Calculated properties

Crystal & System & Method & Remark & Result \\
\hline
Ru(cyclo[C(CH2CH2)CHCHCHCH])(EtCp) adsorbed on Ru(10-11) & - & RPBE//rev-vdW-DF2 & the same calculation in rev-vdW-DF2 missed its lab check; some starts fell apart, so it may be short-lived & formation energy relative to Ru(s), CH4(g) and H2(g) 15.58 eV \\
interstitial O in loosely packed, low-density amorphous InGaZnO4 (5.24 g/cm³) & at a site where it rests at charge 0 as a peroxide ion, with O bonded to Ga at 1.91 Å, Ga at 1.95 Å, and O bonded to In at 2.17 Å, Fermi level at the conduction band minimum, against ½O2 & DD-PBE0 & a learned potential made the glass; not checked against measurements, and a related check on crystals missed; one site in one model & E_form, charge state 0 1.19 eV; E_form, charge state -2 -1.80 eV \\
OBO/Ir(111) & - & RPBE//rev-vdW-DF2 & the same calculation in rev-vdW-DF2 missed its lab check & formation energy taking H2O(g), BH3(g) and H2(g) as reference states -1.38 eV \\
H atom adsorbed on Rh(111) at a SiCl precoverage of 7.0 nm⁻² & slab area 1.01 × 10⁻¹⁴ cm² per cell & RPBE//rev-vdW-DF2 & the same calculation in rev-vdW-DF2 missed its lab check on clean surfaces & formation energy referenced to gas-phase H2 -0.23 eV; change in E_ads with respect to the pristine surface (positive = less strongly bound) 0.14 eV \\
SiHCl2/Mo(110) & - & RPBE//rev-vdW-DF2 & the same calculation in rev-vdW-DF2 missed its lab check; some starts fell apart, so it may be short-lived & formation energy taking HCl(g), SiH4(g) and H2(g) as reference states -2.77 eV \\
Rh(C2H4) on MnP-type RhSi(011), Si-terminated, in the b < a < c axis setting & - & optB88-vdW//rev-vdW-DF2 & the same calculation in rev-vdW-DF2 missed its lab check & formation energy relative to Rh(s), CH4(g) and H2(g) 1.42 eV \\
star-C4 adsorbed on Si-terminated NbSi2(10-12) & star-C4: three bare carbon atoms around a fourth & optB88-vdW//rev-vdW-DF2 & the same calculation in rev-vdW-DF2 missed its lab check & formation energy relative to CH4(g) and H2(g) 5.87 eV \\
H2O impurity (one molecule, intact or as two OH) in amorphous 10:1:1 In-Ga-Zn oxide & at a site beside a void where it rests at charge 0 as two hydroxyls, with O bonded to In at 2.12 Å, In at 2.29 Å, In at 2.30 Å, and O bonded to In at 2.09 Å, In at 2.14 Å, Fermi level at the conduction band minimum, against water vapour & DFT (r2SCAN) & a learned potential made the glass; not checked against measurements, and a related check on crystals missed; without dispersion; one site in one model & E_form, charge state 0 -1.32 eV \\
Hf(NH3)F4 adsorbed on the Hf/N termination of HfN(100) & - & RPBE//rev-vdW-DF2 & the same calculation in rev-vdW-DF2 missed its lab check; the program warned about an electronic state & reaction energy to form it from solid hafnium and gaseous HF, NH3 and H2 -9.18 eV \\